DFT results

crystal, symmetry, case, theory, result
cubic Zr6Cu16Al7, No. 225, (1 1 1) facet, DFT (r2SCAN), surface energy 2.0 J/m2
tetragonal Ag3InGa2Se6, No. 82, Mn atom occupying a Ga lattice site, "r2SCAN+rVV10, against HSE06's band edges", "defect's donor level, below the conduction-band bottom 1.05 eV; defect's acceptor level, above the valence-band top 0.21 eV; defect's deepest level, from the nearer band edge 0.21 eV"
rhombohedral La15Cu16InO48, No. 146, element: In, r2SCAN+U, field gradient Vzz at In 10.37 10²¹ V/m²; asymmetry η of the gradient at In 0.00; quadrupole coupling of ¹¹⁵In 193.6 MHz; frequency of ¹¹⁵In's highest NQR line 32.3 MHz
ZnSnSbAs, Cc, -, r2SCAN+rVV10, shear modulus 31 GPa; Young's modulus 78 GPa
Lu2Sn2O7, Fd-3m, element: O, r2SCAN-L, mean shielding of ¹⁷O 59 ppm; spread of ¹⁷O's shielding between its sites 153 ppm
tetragonal TlLa5Se8, No. 82, -, hybrid DFT (HSE06), calculated band gap 1.9 eV
tetragonal BaZnBi2, No. 139, -, r2SCAN+rVV10, formation energy -0.6 eV/atom
monoclinic K2AuHg, No. 11, (1 0 -1) facet, DFT (r2SCAN), surface energy 0.2 J/m2
Ge3TeS2, P3m1, -, hybrid DFT (HSE06), calculated least direct gap 0.79 eV
tetragonal CoPd8, No. 139, (3 0 1) facet, DFT (r2SCAN), work function 5.1 eV
monoclinic FeTaSe3, No. 11, (1 0 0) facet, r2SCAN+rVV10, work function 5.3 eV
tetragonal Pr2BiVO8, No. 119, -, DFT (r2SCAN), volume 16 Å³/atom